Calculated properties

(001)-oriented polar orthorhombic Hf₀.₅Zr₀.₅O₂ (space group Pca2_1) between short-circuited titanium-terminated TiN(111) electrodes, 8 cation planes thick, ordered alloy, at +1% biaxial strain, rock-salt TiN strained to fit the film, abrupt single-domain model, polarization counted from cubic fluorite
functional: HSE06 band edges on the r2SCAN+rVV10 line-up
remark: this method missed its lab check
electron injection barrier at the electrode from which the polarization points away: 1.23 eV
electron barrier height for polarization directed toward the interface: 1.12 eV
depth of the valence-band maximum below the electrode Fermi level (P away from the interface): 4.54 eV
hole Schottky barrier height with polarization pointing toward the interface: 4.65 eV

hexagonal La2O3 in P-3m1, Sb on La's site, net spin 0 μB at charge +2 and 1 μB at charge +1, in a metastable form at charge +1
functional: r2SCAN + one-dimensional multiphonon theory with HSE06 coupling
remark: one charge is never the lowest (negative U); one vibration describes it poorly; the host also self-traps holes; from an extrapolated curve; depends on where the coupling is taken; such values missed their lab check badly, and real capture can be far faster
hole trapping cross-section at 300 K, direct multiphonon mechanism, trap charge +1 before capture: 3.7e-17 cm²

gas-phase ion-pair formation e⁻ + SbCl2(OiPr) → SbCl2⁻ + OiPr⁺ (rearranged) + e⁻
functional: r2SCAN-D4//ωB97X-D3(BJ)
remark: not checked against measurements; a ground state's spin is unsure
thermochemical threshold Eth(0 K): 6.98 eV

crystalline AlSb (F-43m) containing 6.25 Ge_Al impurities per hundred Al sites (1.1×10²¹ cm⁻³), periodic impurity array (q = 0), undoped r2SCAN+rVV10 latt. params., w/o SOC
functional: TASK on r2SCAN geometries
remark: not checked against measurements; a negative gap means that bands overlap
computed energy gap between the highest occupied and lowest unoccupied bands of the doped cell on the k-point mesh: -0.219 eV

diffusion of the Cu self-interstitial along the coincidence interface of Al-terminated θ-CuAl2(001) with Ta-terminated WC-type TaN(0001), 3:15 coincidence cell, rotation angle 15°, TaN strained by 0.1% and -3.7%
functional: DFT-PBEsol
remark: the same calculation in r2SCAN missed its lab check; an idealized interface
point-defect segregation energy from bulk CuAl₂ (negative if exothermic): -1.48 eV

amorphous In-Ga-Zn oxide (In:Ga:Zn = 1:3:6), O atom (bonded to 1 In, 1 Ga and 2 Zn; 3.46 Å from the defect) at an O vacancy with one H 4.0 Å away (charge -1; as H on metal; the missing O was bonded to 2 Ga and 2 Zn; the metals nearest to the vacant site are Ga at 1.3 Å, Zn at 1.8 Å, Zn at 2.0 Å, Zn at 3.1 Å and Ga at 3.6 Å)
functional: HSE06 on r2SCAN geometries
remark: such values missed their lab check; a learned potential made the glass; metals trap two of the electrons, and in HSE06 such forms are almost never as stable as charge +1; includes a lasting rearrangement of the glass; the sign means little, as η is near 1
C_Q(¹⁷O): -1.03 MHz

GaN (gallium nitride), cadmium-on-gallium substitution adjacent to an interstitial fluorine atom, charge -1, C1 but nearly Cs symmetry, local vibrational mode: the 2nd highest of 8, mostly of atoms other than the defect's F
functional: HSE06 at r2SCAN's lattice
harmonic frequency: 785 cm-1

a-Ga₂O₃, Ga atom (bonded to 4 O; 3.33 Å from the defect) at an O vacancy holding two H (charge 0; as two H on metals; the missing O was bonded to 3 Ga; nearest metals Ga at 1.8 Å, Ga at 1.9 Å, Ga at 2.0 Å, Ga at 2.8 Å and Ga at 3.2 Å)
functional: DFT (r2SCAN)
remark: such values missed their lab check; a learned potential made the glass
quadrupole interaction constant C_Q of the ⁷¹Ga nucleus: -14.7 MHz
quadrupolar asymmetry parameter ηQ: 0.47

cassiterite (tin dioxide), cadmium-on-tin substitution, spin magnetic moments of 1 and 0 μB in charge states -1 and -2, respectively
functional: hybrid DFT (HSE06)
remark: such barriers missed their lab check, and real ones can be far lower
classical electron-capture energy barrier from the crossing of the configuration-coordinate curves, initial charge -1: 0.28 eV
Marcus barrier for electron capture in charge state -1: 0.34 eV
nonradiative hole capture barrier in the Marcus approximation, charge state -2 before capture: 0.17 eV

CHCHCHCHCH(a) → CHCHCH(a) + C₂H₂(a) at the CoSi₂(110) surface
functional: non-spin-polarized r2SCAN+rVV10//rev-vdW-DF2
remark: the same calculation in rev-vdW-DF2 missed its lab check; these minima needn't be the lowest
forward barrier height from the neighboring reactant-side minimum to the saddle point: 0.605 eV
reverse Ea from the product-side minimum next to the TS: 1.096 eV

amorphous oxide with a metal composition of In:Ga:Zn = 2:1:1, O atom (neighbours Ga at 1.90 Å (which has 5 O), In at 2.05 Å (6 O), In at 2.07 Å (6 O)), pristine, quenched model 8, 1 eV broadening, energies calibrated against the measured ZnO peak
functional: r2SCAN with a full core hole
remark: such values missed their lab check; a learned potential made the glass
E_onset (O K-edge, σ = 0.25 Mb): 531.87 eV
center of mass of the O K-edge XAS spectrum between 528 and 548 eV: 538.71 eV
O K-edge XAS peak position (1st of 2 peaks): 533.7 eV
energy position of oxygen K-edge XANES peak 2 of 2: 538.0 eV

bare α-quartz SiO2(0001), closed by siloxane bridges, C atom (bonded to 3 H and C; one of 2 alike) of intact adsorbed AlMe2(OiPr), coverage 0.70 per nm²
functional: HSE06 ΔSCF on r2SCAN+rVV10 geometries
remark: not checked against measurements
C 1s binding energy minus that of C bonded to 3 H and one C in gaseous AlMe2(OiPr): 0.29 eV

reaction chd* → cyclo[CH2CHCHCHCHCH]* + H* on Ir(111) precovered with 1.9 (EtCp) per nm², 1.61 nm² cell, chd: 1,3-cyclohexadiene
functional: r2SCAN+rVV10//rev-vdW-DF2
remark: the same calculation in rev-vdW-DF2 missed its lab check on clean surfaces' barriers; any barrier to entering the layer is left out
apparent activation barrier, referenced to the gas-phase reactant: -2.03 eV

4H-silicon carbide, boron-on-carbon substitution adjacent to a scandium-on-silicon substitution, charge-state-specific ground-state geometry
functional: DD-r2SCAN
remark: the pair may not be bound; not checked against measurements
minimum principal component of the elastic dipole tensor, charge state -2, Fermi level at the valence band maximum (positive for expansion): 17.9 eV
intermediate principal value of the force dipole tensor (elastic dipole, positive for dilation of the crystal) in the -2 charge state, EF at the valence band top: 23.6 eV
maximum eigenvalue of the elastic dipole tensor Pij for q = -2 and EF = E_VBM (positive = expansive): 23.6 eV

(111)-oriented germanium in which every top surface atom carries one H atom, etch step (*Ge)3GeH + Br2(g) → (*Ge)2GeHBr + *GeBr (Br2 breaking the Ge-Ge back bond), simulation cell of 1.25 nm²
functional: HSE06-D3(BJ)//r2SCAN+rVV10
remark: not checked against measurements; a ligand bridges two atoms, which the equation doesn't show; other bonds change too
reaction energy from separated reactants to product: -0.10 eV

an O vacancy with added N near the interface of amorphous HfO2 on amorphous InGa3Zn2O8, 5.8 Å into the amorphous HfO2 from interface 1
functional: hybrid DFT (HSE06)
remark: one site in one model; includes a wider rearrangement of the stack; this method missed its lab check
ε(+5/+4) − E_VBM, a-InGa₃Zn₂O₈: 2.05 eV

Si₂CN₄ (silicon carbodiimide nitride) in Aea2, silver-on-carbon substitution
functional: r2SCAN with HSE06 band edges
remark: less sure for a partly filled d or f shell; the host's gap may be too narrow
(+1/0) level relative to the valence band maximum: 1.24 eV
(+1/0) level's depth below the conduction band minimum: 4.53 eV
(0/-1) level relative to the valence band maximum: 2.13 eV
(0/-1) level's depth below the conduction band minimum: 3.64 eV

WSe₂ 6-layer with stacking sequence AbA/BcB/AbA/CaC/BcB/CaC, stacking notation starts at the bottom, capitals mark anions
functional: optB86b-vdW
remark: not checked against measurements
valence band maximum with respect to the top-surface vacuum level: -4.989 eV
CBM energy referenced to the top-surface vacuum level: -3.967 eV

amorphous Ga-Zn oxide (Ga:Zn = 1:5), O atom (bonded to 1 Ga and 3 Zn; 3.40 Å from the defect) at an O vacancy holding one H (charge -1; as H on metal; the missing O was bonded to 1 Ga and 3 Zn; nearest metals Ga at 1.7 Å, Zn at 1.8 Å, Zn at 2.3 Å, Zn at 2.6 Å and Zn at 3.1 Å)
functional: DFT (r2SCAN)
remark: not checked against measurements; a learned potential made the glass; it may ionize in a larger cell; metals trap two of the electrons, and in HSE06 such forms are almost never as stable as charge +1; without the cell's charged background, about 0.2 eV higher per unit of positive charge; with the core hole its sign may differ
initial-state oxygen 1s core-electron binding energy minus its mean value in the film without defects: 0.33 eV
change in the atom's initial-state O 1s binding energy on introducing the defect: -0.29 eV

indium zinc oxide (amorphous, 1 In per 2 Zn), O atom (bonded to 2 In and 2 Zn at 1.90 to 2.61 Å), undefected host, quenched structure no. 3
functional: HSE06 on r2SCAN geometries
remark: such values missed their lab check; a learned potential made the glass
C_Q(¹⁷O): 3.01 MHz

gallium zinc oxide (amorphous, 2 Ga per 1 Zn), Ga atom (bonded to 4 O at 1.78 to 1.91 Å), undefected host, quenched structure no. 7
functional: DFT (r2SCAN)
remark: such values missed their lab check; a learned potential made the glass
quadrupole interaction constant C_Q of the ⁷¹Ga nucleus: 20.7 MHz
quadrupolar asymmetry parameter ηQ: 0.74

CF2 adsorbed on bare Re(0001), coverage 0.95 per nm², intact
functional: r2SCAN+rVV10
remark: at best metastable, as a reacted form is lower in r2SCAN+rVV10
shortest interfacial C-Re bond, adsorbate C to substrate Re: 2.09 Å
shortest interfacial F-Re bond, adsorbate F to substrate Re: 2.26 Å
largest C-F bond length change upon adsorption: 0.213 Å

the reaction Cu(dmap)2* → Cu(dmap)* + dmap* on Al-terminated θ-CuAl2(001) precovered with 2.7 C2H5 per nm², 1.83 nm² cell, dmap: 1-dimethylamino-2-propoxide
functional: harmonic transition-state theory on RPBE//rev-vdW-DF2
remark: the surface itself rearranges; an adsorbed state may be short-lived; the saddle has no imaginary mode on a rigid slab; may be too fast, as any rise to the separated fragments isn't counted
log10(kf/s⁻¹) at 200 °C: 12.0
log10(kf/s⁻¹) at 300 °C: 12.1
log10(kf/s⁻¹) at 400 °C: 12.1

hydrogen loss from adsorbed CH₂NH₂ (CH₂NH₂* → CHNH₂* + H*) on the Ni/Si-terminated NiSi(010) slab with bulk axes b < a < c
functional: optB88-vdW//rev-vdW-DF2
remark: the same calculation in rev-vdW-DF2 missed its lab check
forward barrier Ea,fwd, referenced to the adsorbed reactant: 1.41 eV